{"compound": "Fe17O18", "space_group": "P-1", "method": "DFT-HSE06", "ΔE_f [eV atom⁻¹]": -1.52}
{"compound": "B19 AuCd", "space_group": "Pmma", "method": "DFT-r2SCAN", "ΔE_f [eV atom⁻¹]": -0.21, "lab value": "AuCd (phase not stated): formation enthalpy = -9.28 kcal/mol (298.15 K)"}
{"compound": "CsK2Cu3As2", "space_group": "R-3m", "method": "DFT-r2SCAN", "ΔE_f [eV atom⁻¹]": -0.40}
{"compound": "Ag3F5", "space_group": "C2/m", "method": "DFT-r2SCAN", "ΔE_f [eV atom⁻¹]": -1.28}
{"compound": "YScO2(O2)", "space_group": "Cm", "method": "DFT-r2SCAN", "ΔE_f [eV atom⁻¹]": -3.15}
{"compound": "YSb3Te6", "space_group": "R3m", "method": "DFT-r2SCAN", "ΔE_f [eV atom⁻¹]": -0.50}
{"compound": "NaY(PO4)F", "space_group": "C2/m", "method": "DFT-r2SCAN", "ΔE_f [eV atom⁻¹]": -3.21}
{"compound": "Ba2Sc2O5", "space_group": "Ima2", "method": "r²SCANh", "ΔE_f [eV atom⁻¹]": -3.43}
{"compound": "Rh3B", "space_group": "Pnma", "method": "DFT-r2SCAN", "ΔE_f [eV atom⁻¹]": -0.20}
{"compound": "Sr2Nb2O7", "space_group": "Cmc21", "method": "HSEsol", "ΔE_f [eV atom⁻¹]": -3.11}
{"compound": "Ti3V2Si3", "space_group": "P6_3/mcm", "method": "DFT-r2SCAN", "ΔE_f [eV atom⁻¹]": -0.80}
{"compound": "Fe3Co4Al", "space_group": "P4/mmm", "method": "DFT-r2SCAN", "ΔE_f [eV atom⁻¹]": -0.31}